1. Ru(CH2CHCHCH)(PhEt) adsorbed on Ru(0001), PhEt: ethylbenzene: rev-vdW-DF2 (remark: this method missed its lab check) formation energy relative to Ru(s), CH4(g) and H2(g) 9.45 eV